Computed values

Q: What does HSE06 give for ZnNi8Co2 [C2/m]?
A: The net magnetic moment μ is 0.89 Bohr magnetons per atom.

Task: estimate the HSE06 result for the (001) surface of LiMnF4 [P21/c] (13.1 Å film).
Answer: net magnetic moment μ 0.67 Bohr magnetons per atom

Task: estimate the HSE06 result for a (001)-oriented slab of PtNi2F8 (thickness t ≈ 8 Å (ordered-cell indices), Br substitution at the outermost F sites).
Answer: net magnetic moment μ 0.36 Bohr magnetons per atom

Task: estimate the LDA result for Cr2AgS4 [C2/m].
Answer: net magnetic moment μ 0.72 Bohr magnetons per atom